Computed values

| formula | symmetry | system | theory | remark | result | measured |
|---|---|---|---|---|---|---|
| AlB3P4 | P-43m, cubic | under uniaxial strain of +4.5% in the [111] direction, other dimensions fixed | HSE06 | - | calculated minimum direct band gap 1.381 eV | - |
| Zn2MgTe3 | P3m1, trigonal | - | PBE | - | ΔHf -0.59 eV/atom | - |
| AgCuCl2 | P-4m2, tetragonal | at a pressure of 4 GPa | PBEsol | without LO-TO splitting | highest Γ-point phonon frequency 275 cm^-1 | - |
| ordered Cd0.5Hg0.5S | P3m1, trigonal | ε_biax = -0.75% in the (0001) plane | LDA | without LO-TO splitting | highest Γ-point phonon frequency 314 cm^-1 | - |
| TaHfSi4 | F222, orthorhombic | - | PBEsol | - | electronic density of states near the Fermi level (within about 0.2 eV) 0.231 states/eV per atom | - |
| ordered Mg0.25Cd0.5Hg0.25S | P1, triclinic | P1 configuration, 67% heteroatomic pairs | MACE-MPA-0 (machine-learned potential) | - | S-wave velocity of the polycrystalline material 1.778 km/s; elastic Debye temperature θD 202.1 K | - |
| cubic BaTiO3 | Pm-3m | +1.5% biaxial strain in the (001) plane | optB88-vdW | - | calculated minimum direct band gap 1.794 eV | unstrained BaTiO3 (Pm-3m): band gap 3.41 eV (thermal gap from high-temperature equilibrium conductivity (above 600 C), conductivity minimum vs PO2) |
| ZrCd2 | P63/mmc | - | PBEsol | - | V/N 20.5 A^3/atom | - |
| LuNi2B2C | I4/mmm | - | SevenNet-0 (machine-learned potential) | - | V/N 10.6 A^3/atom | - |
| TaSi2C3 | P3m1, trigonal | - | MACE-MPA-0 (machine-learned potential) | - | V/N 11.8 A^3/atom | - |
| Ni3CoGe2Si2 | P4mm, tetragonal | - | r²SCAN | - | calculated energy gap 0.00 eV | - |
| ordered In0.5Al0.5Sb | R3m, rhombohedral | - | GLLB-SC | - | calculated minimum direct band gap 0.724 eV | - |
| Ti2PbSrO6 | Pmm2, orthorhombic | - | WC | - | calculated energy gap 2.20 eV | Pb0.5Sr0.5TiO3 (alloy): optical gap 3.55 eV (film) |
| ordered Na0.5Li0.5Ta0.5Nb0.5O3 | R3, rhombohedral | - | GLLB-SC | - | calculated minimum direct band gap 5.649 eV | - |
| Pt2TiHg | Fm-3m, cubic | - | r²SCAN | without LO-TO splitting | highest Γ-point phonon frequency 161 cm^-1 | - |
| α-quartz-type carbon dioxide | - | - | GLLB-SC | - | effective mass of electrons 1.31 m₀ | - |
| Zr3Si3N8 | R-3m, rhombohedral | - | WC | - | V/N 11.0 A^3/atom | - |
| Al2CuAgNi2 | Amm2, orthorhombic | - | MACE-MPA-0 (machine-learned potential) | - | minimum optical phonon frequency ω_min at the Γ point (imaginary modes negative) -45.84 cm^-1 | - |
| AlGa5N6 | P3m1, trigonal | ε_biax = +0.8% in the (0001) plane | HSE06@PBE | - | calculated minimum direct band gap 3.412 eV | - |
| In5CuO8 | F-43m, cubic | ε_[001] = +1.5%, uniaxial | PBE | - | V/N 13.8 A^3/atom | - |
| indium(II) selenide | R3m, rhombohedral | ε_biax = +0.75% in the (0001) plane | PBE+D3(BJ) | - | minimum optical phonon frequency ω_min at the Γ point (imaginary modes negative) 38.92 cm^-1 | - |
| alpha′-V2NaO5 | - | - | PBEsol | - | max. atomic spin moment ms 0.357 μ_B | - |
| HgPbSe2 | R-3m, rhombohedral | at a pressure of 6 GPa | PBE | - | V/N 24.7 A^3/atom | - |
| NiCoGeSi | P2_1, monoclinic | +3% biaxial (010) strain at constant perpendicular cell length | PBEsol | - | mean nearest-neighbour distance 2.349 Å; min. Si–1NN distance 2.312 Å; longest Si–X distance (X = first-shell neighbor) 2.939 Å | - |